{"formula": "a-Ge24Sb15Te21Se40 (at.%)", "xc": "r2SCAN with HSE06's shift", "remark": "a learned potential made the glass; this method failed a lab check: Tauc gap, between like materials", "calculated Tauc optical gap [eV]": 1.03}
{"formula": "a-Ge31As15Te54 (at.%)", "xc": "r2SCAN with HSE06's shift", "remark": "a learned potential made the glass; this method failed a lab check: Tauc gap, between like materials", "calculated Tauc optical gap [eV]": 0.538}
{"formula": "amorphous La62Si23Hf9Al6 oxide", "xc": "r2SCAN with HSE06's shift", "remark": "a learned potential made the glass", "calculated Tauc optical gap [eV]": 5.62, "refractive index at 633 nm": 1.933}
{"formula": "amorphous Ge5S79Se16", "xc": "r2SCAN with HSE06's shift", "remark": "a learned potential made the glass; this method failed a lab check: Tauc gap, between like materials", "calculated Tauc optical gap [eV]": 2.24}
{"formula": "a-As18Sb22Se60 (at.%)", "xc": "r2SCAN with HSE06's shift", "remark": "a learned potential made the glass; this method failed a lab check: Tauc gap, between like materials", "calculated Tauc optical gap [eV]": 1.39}
{"formula": "a-(GeO2)0.565(SiO2)0.305(B2O3)0.13", "xc": "r2SCAN with HSE06's shift", "remark": "a learned potential made the glass", "calculated Tauc optical gap [eV]": 5.75, "refractive index at 633 nm": 1.556}
{"formula": "a-(TiO2)0.689(HfO2)0.219(La2O3)0.093", "xc": "r2SCAN with HSE06's shift", "remark": "a learned potential made the glass", "calculated Tauc optical gap [eV]": 4.20, "refractive index at 633 nm": 2.252}
{"formula": "a-Ge31Sb14Se55 (at.%)", "xc": "r2SCAN with HSE06's shift", "remark": "a learned potential made the glass; this method failed a lab check: Tauc gap, between like materials", "calculated Tauc optical gap [eV]": 1.02}
{"formula": "a-(HfO2)0.648(La2O3)0.117(TiO2)0.235", "xc": "r2SCAN with HSE06's shift", "remark": "a learned potential made the glass", "calculated Tauc optical gap [eV]": 4.47, "refractive index at 633 nm": 2.131}
{"formula": "a-Ge14As19Sb36Se31 (at.%)", "xc": "r2SCAN with HSE06's shift", "remark": "a learned potential made the glass; this method failed a lab check: Tauc gap, between like materials", "calculated Tauc optical gap [eV]": 0.571}
{"formula": "amorphous Hf33La26Al24Y17 oxide", "xc": "r2SCAN with HSE06's shift", "remark": "a learned potential made the glass", "calculated Tauc optical gap [eV]": 5.63, "refractive index at 633 nm": 1.978}
{"formula": "a-Ga30As6Te64 (at.%)", "xc": "r2SCAN with HSE06's shift", "remark": "a learned potential made the glass; this method failed a lab check: Tauc gap, between like materials", "calculated Tauc optical gap [eV]": 0.806}